Computed values

r²SCAN predicts that monoclinic CsMgTlTe2 in C2/m, monoclinic has a mean atomic volume of 41.2 Å3/atom.
r²SCAN predicts that a neutral Ni vacancy in Y2IrNi in Fm-3m (32-atom cell) has an average outward movement of the atoms coordinating the defect site of -0.013 Å and a largest host-atom relaxation distance of 0.013 Å.
BEEF-vdW predicts that the (010) surface of PbSn5Se6 in C2/m (12.7 Å film) (remark: doubtful: it includes the strain energy of another functional's geometry) has a surface energy of 0.24 J m⁻².
HSE predicts that the (101) surface of SrScAs in P4/nmm (11.6 Å film) has a calculated energy band gap of 0.00 eV.
r²SCAN gives TaNb2Si2 in P4/mbm a mean atomic volume of 15.8 Å3/atom.
r²SCAN gives substitutional P on the S site in orthorhombic Rb2CoS2 in Ibam, orthorhombic (5% P doping) (remark: not the ground state) a N(E) within ~0.4 eV of EF of 0.098 states/eV per atom, a spin polarization near the Fermi level of -61.41 %, a M_tot per cell of 31 μ_B and a largest atomic spin magnetic moment of 2.497 μ_B.
HLE17 predicts that a free-standing 2D crystal of rhombohedral PbAt2 in R-3m, rhombohedral (1L) has an ionisation energy of 7.30 eV.
HSE gives a neutral Ga vacancy in LaCuGa in P31m (27-atom cell) a N(E) within ~0.4 eV of EF of 0.545 states/eV per atom.
HSE predicts that triclinic Ba4SrPbCa2Se6S2 in P1, triclinic has a mixing enthalpy with respect to P1 Ba2SrCaSe3S and P1 Ba2PbCaSe3S of 0.457 meV per atom.
GGA-PBEsol gives orthorhombic SiSO in I212121, orthorhombic a mean atomic volume of 18.3 Å3/atom.
HSE gives the (101) facet of tetragonal Ti2MoGe2 in P4/mbm, tetragonal (12.3 Å thick film) a work function of 4.00 eV.
r²SCAN+D3(BJ) gives substitutional Cd on the In site in trigonal InSiTe3 in P-31m, trigonal (site fraction 1/6) an a of 7.055 Å, a c-axis lattice parameter of 7.203 Å, an average distance from the dopant site to its 6 nearest neighbors of 3.032 Å and a ΔV_atom/V_atom of -0.653 %.
r²SCAN predicts that tetragonal Nb3VIr4 in I4/mmm, tetragonal has a formation energy from the elements of -0.57 eV atom⁻¹.
r²SCAN gives substitutional Cd on the Pd site in tetragonal Au2PdSn in I-4m2, tetragonal (site fraction 1/8) an a of 4.119 Å, a c-axis lattice parameter of 8.540 Å, an average distance from the dopant site to its 12 nearest neighbors of 2.995 Å and a ΔV_atom/V_atom of 1.435 %.
HSE gives orthorhombic LiBC2O4F2 in Cmcm, orthorhombic a calculated width of the largest electronic gap close to EF of 5.704 eV and a calculated occupied-unoccupied gap of 5.704 eV.
r²SCAN predicts that tetragonal LaPtAuSi2 in P4/nmm, tetragonal has an a of 4.346 Å, a c-axis lattice parameter of 10.02 Å, a volumetric mass density of 10.31 g cm⁻³, an average nearest-neighbor distance of 2.638 Å and a shortest interatomic distance of 2.431 Å.